DFT results

ZnFe₂CrN (P4/mmm, #123) by GGA-PBEsol → heat of formation -0.2 eV/atom
C₂₉H₂₃OP (Cc, #9), at 2 GPa by HSE06+D3(BJ) (remark: doubtful: the cell isn't fully relaxed) → lowest Γ-point phonon frequency excluding acoustic modes (imaginary reported as negative) 38.57 1/cm
Mn₃BeTe₄ (P-4m2, #115), +1.5% uniaxial strain along [110] by PBEsol+DMFT → largest screened d-shell local moment in the paramagnetic phase 4.800 μB, largest instantaneous d-electron local moment 4.821 μB
SO₃ (P2₁/c, #14) by rev-vdW-DF2 → median optical transition energy 10.13 eV
Si₃Sb₄ (P-43m, #215) by GGA-PBEsol → density of states within about 0.2 eV of the Fermi energy 0.177 states/eV per atom, G_VRH 23.76 GPa, Hill Young's modulus EH 61.31 GPa, c11 75.03 GPa, c12 35.56 GPa, c44 26.89 GPa
Cu₄Sc₃ (I4/mmm, #139) by SevenNet-0 (machine-learned potential) → lowest Γ-point phonon frequency excluding acoustic modes (imaginary reported as negative) 77.83 1/cm
NbTaLa₂O₈ (P2, #3), +0.75% shear strain between [100] and [010] by GW (G0W0 from r²SCAN) → theoretical E_gap 5.4 eV
HfAu₂BaSe₄ (I222, #23) by PET-OMAD-S (machine-learned potential) → atomic volume 27 Å^3/atom
Y₅CsS₈ (C2/m, #12), -3.6% biaxial strain in the (001) plane, other dimensions held by r²SCAN → elastic strain energy 29.47 meV per atom, average in-plane stress (tensile positive) -5.039 GPa
SiGe (P3m1, #156) by r²SCANh → atomic volume 21 Å^3/atom
ZnCaSeTe (R3m, #160) by HSE → atomic volume 32 Å^3/atom
NiAg₉Ta₂ (P4/mmm, #123), on the lattice of Ta2Pt9Ni by GGA-PBEsol → B0 228 GPa
RuNb₅ (P4/mmm, #123) by SevenNet-0 (machine-learned potential) → heat of formation -0.1 eV/atom
Ir₅Ni (Cmmm, #65) by r²SCAN → cell length a 3.815 angstrom, cell parameter along the b axis 11.45 angstrom, c lattice constant 3.790 angstrom, crystallographic density Dx 20.47 g/cm³, ⟨dNN⟩ 2.664 angstrom, shortest bond length from Ir to its first coordination sphere 2.653 angstrom
CB₄Cl₆O (R3m, #160), +1.5% shear strain between [11-20] and [0001] by TASK (remark: doubtful) → CBM effective mass 5.75 m0
Sr4Mg4SnPb3 (Pm) by DFT-LDA (remark: doubtful: it includes the strain energy of another functional's geometry) → heat of formation -0.6 eV/atom